DFT results

| Crystal | Space group | Case | Theory | Result |
|---|---|---|---|---|
| L10 MnAl | - | antimony substituting for manganese (SbMn), 1 in 16 | PBEsol+DMFT | highest long-lived on-site d-electron moment in the paramagnetic (PM) phase 2.884 Bohr magnetons; largest instantaneous d-electron local moment 3.188 Bohr magnetons |
| Nb4Cu3 | Cmmm | cobalt substituting for copper (CoCu), 1 in 12 | SevenNet-0 (machine-learned potential) | substitution energy E_sub -0.2 eV |